Calculated properties

[r2SCAN+D3(BJ)] ZrHfSe₂Te₂ [No. 8], +3% biaxial strain in (100), no Poisson relaxation (remark: without LO-TO splitting): highest optical phonon frequency at Γ = 214 1/cm
[r2SCAN] RuSbAs [No. 31] (remark: without LO-TO splitting): highest optical phonon frequency at Γ = 273 1/cm
[HSE06] K2TlVSe4 [I-42m], +2% uniaxial strain along [001] (remark: without LO-TO splitting): highest optical phonon frequency at Γ = 378 1/cm
[SevenNet-l3i5 (machine-learned potential)] Al₂Ga₃N₄P [No. 160] (remark: without LO-TO splitting): highest optical phonon frequency at Γ = 729 1/cm
[optB88-vdW] RhLaLiSb [No. 216] (remark: without LO-TO splitting): highest optical phonon frequency at Γ = 292 1/cm
[PBEsol] Ba2Rh2Al [R-3m] (remark: without LO-TO splitting): highest optical phonon frequency at Γ = 314 1/cm
[PBEsol] B19 TiPt [Pmma], +3% uniaxial strain along [001] (remark: without LO-TO splitting): highest optical phonon frequency at Γ = 259 1/cm
[r2SCAN] V6Mn4CoPd [I4/mmm] (remark: doubtful; without LO-TO splitting): highest optical phonon frequency at Γ = 294 1/cm
[PBEsol] In₄TaHf [No. 123], biaxial ε∥ = -2%, (001) plane (remark: without LO-TO splitting): highest optical phonon frequency at Γ = 171 1/cm
[PBEsol] ilmenite cadmium metastannate [No. 148] (remark: without LO-TO splitting): highest optical phonon frequency at Γ = 596 1/cm
[HSE06] CuPt₂B [No. 164] (remark: without LO-TO splitting): highest optical phonon frequency at Γ = 508 1/cm
[HSE06] NbIr [P4/mmm], -1.5% uniaxial strain along [100] (remark: without LO-TO splitting): highest optical phonon frequency at Γ = 213 1/cm
[PBEsol] GaIn₄N₅ [No. 44] (remark: without LO-TO splitting): highest optical phonon frequency at Γ = 617 1/cm
[PBEsol] CdZn5S5Se [P3m1] (remark: without LO-TO splitting): highest optical phonon frequency at Γ = 342 1/cm
[SevenNet-0 (machine-learned potential)] Cs3SeO4F [P-43m], on the lattice of Cs3TeO4F (remark: without LO-TO splitting): highest optical phonon frequency at Γ = 772 1/cm
[PBEsol] Ir₂Nb [No. 139] (remark: without LO-TO splitting): highest optical phonon frequency at Γ = 187 1/cm
[r2SCAN] SiGe4C [P3m1], at 1.5 GPa (remark: without LO-TO splitting): highest optical phonon frequency at Γ = 654 1/cm
[SevenNet-0 (machine-learned potential)] Pb₂Co₂Sr [No. 139], keeping the SrCo₂Sn₂ lattice (remark: doubtful: it relaxed to a cell whose proportions differ from the given one's by over 8%; without LO-TO splitting): highest optical phonon frequency at Γ = 200 1/cm
[PET-OMat-S (machine-learned potential)] GaMo₆Sb [No. 200] (remark: without LO-TO splitting): highest optical phonon frequency at Γ = 254 1/cm
[r2SCAN] Al₂CdBa₂O₆ [No. 12] (remark: without LO-TO splitting): highest optical phonon frequency at Γ = 924 1/cm
[PET-OMAD-S (machine-learned potential)] AgPdZr [No. 107] (remark: without LO-TO splitting): highest optical phonon frequency at Γ = 197 1/cm
[PBEsol] Zn2Si [Fm-3m], -1% biaxial strain in the (001) plane (remark: without LO-TO splitting): highest optical phonon frequency at Γ = 261 1/cm
[r2SCAN] MgCd₄S₄Se [No. 160], biaxial ε∥ = +1.6%, (11-20) plane (remark: without LO-TO splitting): highest optical phonon frequency at Γ = 358 1/cm
[PET-OMat-S+D3(BJ) (machine-learned potential)] Ga₂In₂SSe₃ [No. 6] (remark: without LO-TO splitting): highest optical phonon frequency at Γ = 286 1/cm
[PBEsol] Ga₃NAs₂ [No. 156], +2.4% biaxial strain in (10-10), no Poisson relaxation (remark: without LO-TO splitting): highest optical phonon frequency at Γ = 540 1/cm
[SOGGA] MoSi2-type Au2Al [I4/mmm] (remark: without LO-TO splitting): highest optical phonon frequency at Γ = 211 1/cm
[PBEsol] Ti₃HfCN₂ [No. 44] (remark: without LO-TO splitting): highest optical phonon frequency at Γ = 696 1/cm
[r2SCAN] CrBaF₆ [No. 166], at 8 GPa (remark: without LO-TO splitting): highest optical phonon frequency at Γ = 660 1/cm
[PET-MAD-S 1.6 (machine-learned potential)] ZnCd₂CaSe₄ [No. 160] (remark: without LO-TO splitting): highest optical phonon frequency at Γ = 256 1/cm
[r2SCAN] Zn₂MgSSe₂ [No. 156] (remark: without LO-TO splitting): highest optical phonon frequency at Γ = 306 1/cm
[HSE06] LuRhPtAu [Pmmm], on the lattice of ScRhPtAu (remark: without LO-TO splitting): highest optical phonon frequency at Γ = 197 1/cm
[MACE-MPA-0 (machine-learned potential)] Al₂CuCo₃ [No. 99], biaxial ε∥ = -1.5%, (001) plane (remark: without LO-TO splitting): highest optical phonon frequency at Γ = 288 1/cm